Computed values

An In atom (bonded to 6 O at 2.12 to 2.28 Å) in amorphous InGaZnO4 (cooled at 3 K/ps) (defect-free, quenched sample 2) was studied in LAK on r2SCAN geometries (remark: such values missed their lab check, which had only other elements; a learned potential made the glass; the sign means little, as η is near 1), where its quadrupole coupling C_Q of ¹¹⁵In equals 135 MHz. An In atom (bonded to 5 O at 2.07 to 2.48 Å) in amorphous In-Ga-Zn oxide (In:Ga:Zn = 2:1:1) (defect-free, quenched sample 6) was studied in LAK on r2SCAN geometries (remark: such values missed their lab check, which had only other elements; a learned potential made the glass; the sign means little, as η is near 1), where its quadrupole coupling C_Q of ¹¹⁵In equals 225 MHz.